DFT results

orthorhombic gadolinium magnesium oxide Gd₂MgO₄ (space group Pnma) | r2SCAN | E_form -3.29 eV atom⁻¹
orthorhombic intermetallic YMgCu₁₀ (space group Pmmm), (011) surface | r2SCAN | E_surf 1.46 J m⁻²
triclinic barium lanthanum bismuth fluoride Ba₃La₈BiF₃₂ (space group P1) | PBE0 | V/N 14.8 Å3/atom
fluorite-type YH₂, (111) surface | r2SCAN+rVV10 | E_surf 0.98 J m⁻²
tetragonal thorium uranium copper silicide ThUCu₄Si₄ (space group P4/mmm), hydrogen interstitial | r2SCAN | binding energy (BE) of one additional H atom -0.62 eV | lattice volume expansion due to a single hydrogen interstitial 1.6 Å^3 | change in total magnetic moment of the cell on adding one H atom 0.00 Bohr magnetons
CrZr15O32 (space group P1) | r2SCAN0 (remark: the magnetic order is undecided) | magnetic moment per atom 0.04 μB per atom
trigonal iron cobalt germanide Fe₃Co₄Ge₂ (space group P-3m1) | r2SCAN | shear modulus G 93 GPa | Young's modulus of elasticity 239 GPa
ilmenite-type NaNbO₃, (10-17) surface | r2SCAN+rVV10 | E_surf 0.70 J m⁻²
orthorhombic intermetallic Ba₂MgCu₂ (space group Immm), (001) surface | r2SCAN | E_surf 0.48 J m⁻²
LaScPt (space group P4/nmm) | r2SCAN+rVV10 | E_form -0.96 eV atom⁻¹
tetragonal ordered Sr₀.₅Ca₀.₅S (space group P4/mmm) | TDDFT on the F centre (PBE0, in an embedded cluster) | TDDFT mean energy of the F-centre absorption band 2.63 eV | F-centre excitation energy (lowest band component, TD-DFT) 2.49 eV | energy splitting ΔE of the F center's optical absorption band in TDDFT 0.40 eV
monoclinic VCl₃·6H₂O (space group P2₁/c) | r2SCAN+rVV10 (remark: with most of the surface rearranged) | elongation ratio of the Wulff shape 1.01 | ECS flatness 1.22 | Wulff area ratio A_{hkl}/A_total for the dominant form 36 % | area-weighted mean surface energy from the Wulff construction 0.28 J m⁻² | formation energy of a 5 nm nanoparticle -1.204 eV atom⁻¹ | Wulff shape sphericity Ψ 0.913